Computed values

According to r2SCAN+D4, Cl substituting for S (site 5 of 7) in Mg4Zn4S7Se [Pm] (1 in 14) (remark: doubtful) has a theoretical largest energy gap near the Fermi level of 1.367 eV and a theoretical energy gap between occupied and unoccupied states of 0.095 eV.
According to DFT-PBEsol, tetragonal RuBaO4 [I41/a, #88] (remark: not the ground state) has a net magnetic moment μ of 0.33 μB/atom.